Calculated properties

Crystal & Symmetry & Case & Method & Remark & Result \\
\hline
LiScS$_{2}$ & R$\bar{3}$m & biaxially strained by -1% in the (0001) plane & DFT (PBEsol) & - & strain energy per atom 1.772 meV per atom; avg. in-plane stress (+ = tension) -1.609 GPa \\
TaMoCo6 & P4/mmm & +1.5% biaxial strain in the (001) plane & EAM (force field) & - & strain energy per atom 1.122 meV per atom; avg. in-plane stress (+ = tension) 0.837 GPa \\
InGaAl2O6 & R3 & -1% biaxial strain in the (0001) plane & SevenNet-l3i5+D3(BJ) (machine-learned potential) & - & strain energy per atom 2.885 meV per atom; avg. in-plane stress (+ = tension) -4.717 GPa \\
CdHgSSe & P3m1 & +0.8% uniaxial deformation along [0001] & MACE-MPA-0 (machine-learned potential) & - & strain energy per atom 0.349 meV per atom; uniaxial normal stress (compression negative) 0.493 GPa \\
In2Ga6Se5S3 & P3m1 & +0.8% uniaxial strain along [11-20] & SevenNet-0+D3(BJ) (machine-learned potential) & - & strain energy per atom 0.327 meV per atom; uniaxial normal stress (compression negative) 0.525 GPa \\
ordered W$_{0.5}$Mo$_{0.5}$O$_{3}$ & P4/nmm & ε$_{biax}$ = +1% in the (001) plane, all other strains zero & DFT (PBE) & - & strain energy per atom 3.743 meV per atom; avg. in-plane stress (+ = tension) 4.486 GPa \\
ordered Ga$_{0.5}$Al$_{1.5}$O$_{3}$ & R3 & +1% uniaxial deformation along [0001] & DFT (PBEsol) & - & strain energy per atom 0.956 meV per atom; uniaxial normal stress (compression negative) 3.725 GPa \\
Cu$_{4}$In$_{3}$AlO$_{8}$ & P2/m & +1% uniaxial deformation along [001] & r2SCAN meta-GGA & - & strain energy per atom 0.931 meV per atom; uniaxial normal stress (compression negative) 2.537 GPa \\
Ga$_{3}$AsSb$_{2}$ & I$\bar{4}$m2 & uniaxially strained by +2.4% along [001], zero transverse strain & DFT (PBEsol) & - & strain energy per atom 3.846 meV per atom; uniaxial normal stress (compression negative) 2.061 GPa \\
Ge$_{2}$Si & I$\bar{4}$m2 & biaxially strained by -1% in the (001) plane & r2SCAN meta-GGA & - & strain energy per atom 2.370 meV per atom; avg. in-plane stress (+ = tension) -1.636 GPa \\
Ni3PdSi4 & Pm & +2.4% uniaxial strain along [010], other dimensions held & GFN1-xTB (tight binding) & doubtful: it relaxed to a cell whose proportions differ from the given one's by over 8% & strain energy per atom 3.161 meV per atom; uniaxial normal stress (compression negative) 2.720 GPa \\
rock-salt KF & - & biaxially strained by +1.6% in the (001) plane & DFT-LDA & - & strain energy per atom 2.033 meV per atom; avg. in-plane stress (+ = tension) 1.547 GPa \\
ordered In$_{0.75}$Al$_{0.25}$N & Cm & biaxially strained by -1.5% in the (001) plane & GFN1-xTB (tight binding) & - & strain energy per atom 2.690 meV per atom; avg. in-plane stress (+ = tension) -1.829 GPa \\
HFeSe$_{2}$ & Pnnm & biaxially strained by +2% in the (001) plane & PET-OMat-S (machine-learned potential) & - & strain energy per atom 7.200 meV per atom; avg. in-plane stress (+ = tension) 3.780 GPa \\
ordered TiGa$_{0.5}$Al$_{0.5}$ & Cmmm & -0.75% uniaxial deformation along [010] & PET-OMat-S (machine-learned potential) & - & strain energy per atom 0.319 meV per atom; uniaxial normal stress (compression negative) -0.822 GPa \\
Ba$_{3}$HfTi$_{2}$O$_{9}$ & P4/mmm & -1% uniaxial deformation along [001] & MACE-MPA-0 (machine-learned potential) & - & strain energy per atom 1.054 meV per atom; uniaxial normal stress (compression negative) -2.492 GPa \\
Au$_{2}$AlPbO$_{4}$ & P$\bar{6}$m2 & biaxially strained by +1% in the (0001) plane & PET-OMat-S (machine-learned potential) & - & strain energy per atom 1.184 meV per atom; avg. in-plane stress (+ = tension) 1.306 GPa \\
Co4GeSi3 & R3 & +2% biaxial strain in the (0001) plane & DFT (PBEsol) & - & strain energy per atom 10.60 meV per atom; avg. in-plane stress (+ = tension) 7.738 GPa \\
ordered Cd$_{0.25}$Hg$_{0.75}$Se & P$\bar{4}$3m & biaxially strained by -1% in the (001) plane & r2SCAN meta-GGA & - & strain energy per atom 0.653 meV per atom; avg. in-plane stress (+ = tension) -0.361 GPa \\
In$_{5}$P$_{2}$As$_{2}$Sb & Imm2 & ε$_{biax}$ = +3% in the (001) plane, all other strains zero & DFT-LDA & - & strain energy per atom 19.17 meV per atom; avg. in-plane stress (+ = tension) 3.465 GPa \\
Pt$_{3}$TeS$_{2}$Se$_{3}$ & - & freestanding sheet, biaxially strained in plane by +1% & DFT (PBEsol) & - & strain energy per atom 2.263 meV per atom; mean in-plane 2D stress (positive = tensile) 0.948 N/m \\
wolframite-type ScTaO$_{4}$ & - & -0.5% uniaxial deformation along [100] & PET-OMat-S (machine-learned potential) & - & strain energy per atom 0.144 meV per atom; uniaxial normal stress (compression negative) -0.779 GPa \\
TeSe11 & C2 & +1.2% biaxial strain in the (001) plane & PBE+D3(BJ) & - & strain energy per atom 0.563 meV per atom; avg. in-plane stress (+ = tension) 0.345 GPa \\
Cu7Al & R-3m & -2.4% biaxial strain in the (11-20) plane & PET-MAD-S 1.6 (machine-learned potential) & - & strain energy per atom 10.94 meV per atom; avg. in-plane stress (+ = tension) -6.062 GPa \\
orthorhombic tridymite (SiO$_{2}$) & C222$_{1}$ & biaxially strained by +2% in the (100) plane & non-SCC DFTB (tight binding) & - & strain energy per atom 3.414 meV per atom; avg. in-plane stress (+ = tension) 1.907 GPa \\
Nb2C & Pnma & +0.8% uniaxial strain along [010] & MACE-MPA-0 (machine-learned potential) & - & strain energy per atom 0.659 meV per atom; uniaxial normal stress (compression negative) 1.874 GPa \\
BaSrTi$_{2}$O$_{6}$ & Fm$\bar{3}$m & biaxially strained by -3% in the (111) plane & CHGNet 0.3.0 (machine-learned potential) & - & strain energy per atom 23.44 meV per atom; avg. in-plane stress (+ = tension) -10.31 GPa \\
ZnSiO3 & C2/m & -1.5% uniaxial strain along [010] & PW91 & - & strain energy per atom 2.063 meV per atom; uniaxial normal stress (compression negative) -4.761 GPa \\
LaPd$_{2}$Sb$_{2}$ & P4/nmm & +2.25% shear, axes [110] and [001] & PET-OMAD-S (machine-learned potential) & doubtful: the cells may differ in a second way, such as a distortion that only some of them made, so their differences needn't come from the stated change & strain energy per atom -0.657 meV per atom; τ 0.368 GPa \\
KCu4Se3 & P4/mmm & +2.4% uniaxial strain along [100] & MACE-MPA-0 (machine-learned potential) & - & strain energy per atom 1.569 meV per atom; uniaxial normal stress (compression negative) 1.011 GPa \\
SrSi$_{6}$N$_{8}$ & Imm2 & uniaxially strained by -4.5% along [001], zero transverse strain & PET-OMat-S (machine-learned potential) & - & strain energy per atom 27.36 meV per atom; uniaxial normal stress (compression negative) -16.42 GPa \\
CaFCl & P6$_{3}$/mmc & biaxially strained by +2% in the (11$\bar{2}$0) plane & DFT (PBE) & - & strain energy per atom 2.183 meV per atom; avg. in-plane stress (+ = tension) 0.851 GPa \\